First-principles data

Formula	Space group	Case	Theory	Remark	Result
GeTi2C2Sn	I-4m2	lattice parameters set to GeSi2C2Sn values	HISS	-	DOS near E_F (about ±0.2 eV) 0.089 states/eV per atom
ε-Ti2N	P42/mnm	-	r2SCAN	-	DOS near E_F (about ±0.2 eV) 0.454 states/eV per atom
TiSnTaS6	P3m1	lattice parameters set to TiSnTaSe6 values	optB88-vdW	-	DOS near E_F (about ±0.2 eV) 0.331 states/eV per atom
MgTi3Cu4	R-3m	-	rMS-RPBEl	-	DOS near E_F (about ±0.2 eV) 0.672 states/eV per atom; degree of spin polarisation around E_F 1.12 %; highest spin moment of any atom 0.798 μB
Hf2SnSe3Te3	P3m1	-	LDA+SOC	doubtful: the average over energy may be far from the value at the Fermi level itself, and can even change the other way	DOS near E_F (about ±0.2 eV) 0.282 states/eV per atom
strontium superoxide	C2/c	-	optB86b-vdW	doubtful: the average over energy may be far from the value at the Fermi level itself, and can even change the other way	DOS near E_F (about ±0.2 eV) 1.092 states/eV per atom
Co3Ge	Cmcm	spin-polarized, FM	SOGGA11	-	DOS near E_F (about ±0.2 eV) 0.781 states/eV per atom; degree of spin polarisation around E_F -31.24 %; highest spin moment of any atom 1.613 μB
MnFe2Pt2Pd5	P4mm	-0.8% (001) biaxial strain	PBEsol	-	DOS near E_F (about ±0.2 eV) 1.021 states/eV per atom; degree of spin polarisation around E_F -25.82 %; highest spin moment of any atom 3.683 μB; mean in-plane stress σ_∥ (positive = tensile) -1.980 GPa
Hf2VTe6	C2/m	-	rev-vdW-DF2	-	DOS near E_F (about ±0.2 eV) 0.579 states/eV per atom; degree of spin polarisation around E_F 60.47 %; highest spin moment of any atom 1.491 μB
Zr6CSb	R-3	-	HISS	-	DOS near E_F (about ±0.2 eV) 0.294 states/eV per atom; G_VRH 66.79 GPa; E_Hill 169.6 GPa; elastic modulus C11 214.4 GPa; elastic modulus C12 72.57 GPa; elastic modulus C13 77.60 GPa
Nb	Pm-3n	-	OFR2	-	DOS near E_F (about ±0.2 eV) 1.461 states/eV per atom
SbAl4PAs4	Imm2	at 2 gigapascals	HSE06	-	DOS near E_F (about ±0.2 eV) 0.135 states/eV per atom
Fe3Co	Immm	+1.5% (010) biaxial strain	BEEF-vdW	-	DOS near E_F (about ±0.2 eV) 0.476 states/eV per atom; ⟨v_F⟩ 4.614 10⁵ m/s; degree of spin polarisation around E_F -32.69 %; highest spin moment of any atom 2.680 μB
AuCuAs2O2Se2	P-4m2	-	TM	-	DOS near E_F (about ±0.2 eV) 0.133 states/eV per atom
TiNb4	C2/m	uniaxially strained by -1.6% along [100]	HSE06	-	DOS near E_F (about ±0.2 eV) 1.076 states/eV per atom; E_strained − E_unstrained 2.456 meV per atom; axial stress under uniaxial loading (tensile positive) -2.429 GPa
Cd7Cu	Cmmm	-	r2SCAN-L	-	DOS near E_F (about ±0.2 eV) 0.285 states/eV per atom
Sc2Ti6N	Fm-3m	-	MS-B86bl	-	DOS near E_F (about ±0.2 eV) 1.237 states/eV per atom
D022 NbPd3	I4/mmm	at 8 GPa	AM05	-	DOS near E_F (about ±0.2 eV) 0.446 states/eV per atom; ⟨v_F⟩ 4.729 10⁵ m/s
BaCeFe2O6	P4/mmm	-	optB86b-vdW+SOC	-	DOS near E_F (about ±0.2 eV) 0.914 states/eV per atom; max. abs. orbital moment on a single atom 0.525 μB
Ta2Ni7	C2/m	-	LDA	-	DOS near E_F (about ±0.2 eV) 0.700 states/eV per atom
Au4Zn2Al	I4/mmm	+1.6% biaxial strain in the (001) plane	r2SCAN	-	DOS near E_F (about ±0.2 eV) 0.281 states/eV per atom; mean in-plane stress σ_∥ (positive = tensile) 0.926 GPa
KReBr6	R-3	-1% (0001) biaxial strain	OFR2	-	DOS near E_F (about ±0.2 eV) 0.596 states/eV per atom; degree of spin polarisation around E_F 100 %; highest spin moment of any atom 1.650 μB
CaHgSn	P6_3/mmc	lattice parameters set to CaZnSn values	r2SCAN	-	DOS near E_F (about ±0.2 eV) 0.237 states/eV per atom
IrRhGe4	P4/mmm	-	PBEsol	-	DOS near E_F (about ±0.2 eV) 0.404 states/eV per atom
Y5NiTe4	I4/m	lattice parameters set to Y5NiSe4 values	vdW-DF3-opt2	-	DOS near E_F (about ±0.2 eV) 0.615 states/eV per atom
Sc5Ag4Zn	P4/mmm	uniaxially strained by -1.5% along [110]	HSE06	-	DOS near E_F (about ±0.2 eV) 0.579 states/eV per atom; axial stress under uniaxial loading (tensile positive) -1.333 GPa
Zr2GeP3	P-4m2	on the lattice of Zr2GeAs3	PBEsol	-	DOS near E_F (about ±0.2 eV) 0.345 states/eV per atom
Ir3Si	Fm-3m	-	PBEsol	-	DOS near E_F (about ±0.2 eV) 1.564 states/eV per atom; ⟨v_F⟩ 2.135 10⁵ m/s
CoPdSi4	R-3m	lattice parameters set to RuPdSi4 values	SCAN+rVV10	-	DOS near E_F (about ±0.2 eV) 0.189 states/eV per atom
KSmS2	R-3m	-	PBEsol+SOC	-	DOS near E_F (about ±0.2 eV) 1.947 states/eV per atom; highest spin moment of any atom 5.098 μB; max. abs. orbital moment on a single atom 2.006 μB
EuPtAl2	R-3m	-	r2SCAN	-	DOS near E_F (about ±0.2 eV) 0.731 states/eV per atom; ⟨v_F⟩ 3.206 10⁵ m/s; degree of spin polarisation around E_F 69.94 %; G_VRH 43.92 GPa; E_Hill 109.4 GPa; highest spin moment of any atom 7.003 μB
La5CoSn	P4/mmm	ε_biax = -3.6% in the (001) plane, all other strains zero	HSE06	-	DOS near E_F (about ±0.2 eV) 0.752 states/eV per atom